Simulation summary

InGaZnO4 [P2/m, No. 10], Zn_Ga–Li_Zn center, Ga and Zn ordered in rows, charge -1, spin 1/2, about C1 symmetry, nucleus: O with 1 Li at 1.95 Å and 2 Zn at 1.97 to 2.01 Å, with the most spin
functional: DD-PBE0 on HSE06 geometries
isotropic ¹⁷O HFCC: -49.0 MHz
anisotropic ¹⁷O hyperfine coupling constant b (A∥ = a + 2b): -130 MHz
oxygen-17 quadrupole coupling constant (QCC): -15.0 MHz
Voronoi spin population of the atom: 0.877 electrons

β-Ga2O3 [C2/m, No. 12], Ge_Ga–C_O center, charge 0, spin 1/2, on the Ga site with 4 O at a mean 1.84 Å and the O site with 3 Ga at a mean 1.87 Å, about C1 symmetry, nucleus: O with 3 Ga at 1.85 to 1.94 Å, 2.75 Å from the atom with the most spin
functional: r²SCAN on HSE06 geometries
remark: in a test radical the isotropic part was over 25% off the all-electron value
isotropic ¹⁷O HFCC: -31.0 MHz
anisotropic ¹⁷O hyperfine coupling constant b (A∥ = a + 2b): -8.32 MHz

sapphire (Al2O3), Zr_Al–Zr_Al center, charge +1, spin 1/2, about D3 symmetry, nucleus: O with 4 Al at 1.81 to 1.98 Å, 4.49 Å from the atom with the most spin, mean of 6 alike
functional: r²SCAN on HSE06 geometries
remark: in a test radical the isotropic part was over 25% off the all-electron value
isotropic ¹⁷O HFCC: -1.01 MHz
anisotropic ¹⁷O hyperfine coupling constant b (A∥ = a + 2b): -0.27 MHz

B4 ZnO, Mg_Zn–Cu_Zn center, charge +1, spin 1, about C1 symmetry, nucleus: O with 1 Cu at 1.89 Å, 1 Mg at 1.97 Å and 2 Zn at 2.03 to 2.04 Å, 1.89 Å from the atom with the most spin
functional: DD-PBE0 on HSE06 geometries
isotropic ¹⁷O HFCC: -11.1 MHz
anisotropic ¹⁷O hyperfine coupling constant b (A∥ = a + 2b): -9.84 MHz
Voronoi spin population of the atom: 0.160 electrons

α-quartz SiO2 [P3221, No. 154], K_i–Al_Si center, charge +1, spin 1/2, about C1 symmetry, nucleus: O with 2 Si at 1.61 to 1.63 Å, 4.84 Å from the atom with the most spin
functional: HSE
remark: HSE06, which gave the structure, may spread the hole too far
isotropic ¹⁷O HFCC: -6.69 MHz
anisotropic ¹⁷O hyperfine coupling constant b (A∥ = a + 2b): -2.58 MHz
oxygen-17 quadrupole coupling constant (QCC): -5.43 MHz
electric field gradient asymmetry parameter: 0.24
Voronoi spin population of the atom: 0.014 electrons
PAW-sphere s spin population of the atom: 0.001 electrons

bixbyite Y2O3, V_O–Hf_Y center, charge 0, spin 1/2, on the Y site with 6 O at a mean 2.28 Å, about C1 symmetry, nucleus: O with 4 Y at 2.23 to 2.29 Å, 4.51 Å from the atom with the most spin
functional: HSE
isotropic ¹⁷O HFCC: -8.39 MHz
anisotropic ¹⁷O hyperfine coupling constant b (A∥ = a + 2b): -1.57 MHz
oxygen-17 quadrupole coupling constant (QCC): 0.57 MHz
electric field gradient asymmetry parameter: 0.76
Voronoi spin population of the atom: 0.036 electrons
PAW-sphere s spin population of the atom: 0.001 electrons

hexagonal La2O3 [P-3m1, No. 164], vanadium replacing La, charge +1, spin 1/2, about Cs symmetry, nucleus: O with 1 V at 1.83 Å and 3 La at 2.41 Å, 1.83 Å from the atom with the most spin
functional: r²SCAN on HSE06 geometries
remark: in a test radical the isotropic part was over 25% off the all-electron value
isotropic ¹⁷O HFCC: -3.60 MHz
anisotropic ¹⁷O hyperfine coupling constant b (A∥ = a + 2b): -9.02 MHz

monoclinic HfO2, Sn_Hf–Lu_Hf center, charge +1, spin 1, about C1 symmetry, nucleus: O with 3 Hf at 2.05 to 2.21 Å, 2.58 Å from the atom with the most spin
functional: PBEsol on HSE06 geometries
isotropic ¹⁷O HFCC: -4.99 MHz
anisotropic ¹⁷O hyperfine coupling constant b (A∥ = a + 2b): -8.66 MHz
oxygen-17 quadrupole coupling constant (QCC): -1.96 MHz
Voronoi spin population of the atom: 0.115 electrons